Simulation summary

[PBEsol] Mg4AuAl (space group I422, tetragonal): volume = 20 Å^3/atom
[HSE06] Mn2P (space group I4/mcm, tetragonal): mean density of states in a window of roughly ±0.2 eV centred on E_F = 0.642 states/eV per atom